With PET-OMAD-S (machine-learned potential), we obtain for cubic CuInAl (F-43m) a volume of 18.0 Å3/atom. Calculations on the (10-10) surface of RuNi (R-3m) (5.2 Å film) with GGA-PBEsol yield a work function of 4.85 eV. Calculations on a neutral C antisite on the Si site in cubic Si4GeC3 (P-43m) (simulation box of 32 atoms) with GGA-PBE (remark: doubtful) yield an electronic DOS in a window of about ±0.4 eV centered on the Fermi energy of 0.109 states/eV per atom. With HSE06@PBE, we obtain for monoclinic Ga2Al3Sb5 (Cm) a computed widest gap in the density of states around EF of 1.148 eV and a computed ε(lowest unoccupied) − ε(highest occupied) of 1.148 eV. Calculations on trigonal ScInGa2O6 (P-3m1) with GGA-PBEsol yield an a-axis length of 3.308 Å, a lattice constant c of 11.86 Å, a density ρ of 5.838 g/cm^3, an average nearest-neighbour interatomic distance of 1.979 Å and a smallest interatomic separation of 1.910 Å. With GGA-PBEsol, we obtain for a (100) thin film of Ag2NiSn (about 9 Å thick, orientation given in the ordered crystal's axes, with copper in place of the outermost nickel) an electronic DOS in a window of about ±0.2 eV centered on the Fermi energy of 0.455 states/eV per atom. With SevenNet-l3i5 (machine-learned potential), we obtain for HfZr2Ti3H6 (Pm) a formation energy from the elements of -0.41 eV/atom. With HSE06 hybrid DFT, we obtain for WMoTe4 (P-6m2) a computed band gap Eg of 1.14 eV.